Simulation summary

At the PET-MAD-S 1.6+D3(BJ) (machine-learned potential) level, monoclinic CaSbS2Br (space group C2/m) shows a shear modulus (Hill average) of 17.89 GPa, a Young's modulus (Hill average) of 44.69 GPa, a Poisson's ratio (Hill average) of 0.249, a longitudinal speed of sound in a polycrystal of 3.745 km/s, a transverse speed of sound in a polycrystal of 2.164 km/s and an elastic Debye temperature of 239.6 K.
According to r2SCAN meta-GGA, rhombohedral NiPd2Pt3Sb6 (space group R-3) has a volume of 20.2 Å³ per atom.